DFT results

r²SCAN+rVV10 run on TiZrHfS6 in Cm, monoclinic finished: calculated bandgap = 0.8 eV
HISS run on Ga2Mg4Sr(100) slab in Cmmm, orthorhombic, 9.0 Å slab finished: calculated bandgap = 0.0 eV
DFT (LDA) run on MoOI2Cl2 in P1, triclinic finished: calculated bandgap = 0.0 eV
HSE06+D3(BJ) run on GeSbTe in Pnna, orthorhombic, ultrathin sheet, 1-layer slab finished: calculated bandgap = 1.9 eV
hybrid DFT (HSE06) run on TaNbMo2 in P4/mmm finished: calculated bandgap = 0.0 eV
hybrid DFT (HSE06) run on Fe3B2(101) slab in P4/mbm, tetragonal, 3.8 Å slab finished: calculated bandgap = 0.0 eV
DFT (LDA) run on BeSrSbH(11-20) slab in P3m1, trigonal, 8.4 Å slab finished: calculated bandgap = 1.1 eV
AM05 run on In3AuNi2Y3(10-10) slab in P-62m, hexagonal, 13.0 Å slab finished: calculated bandgap = 0.0 eV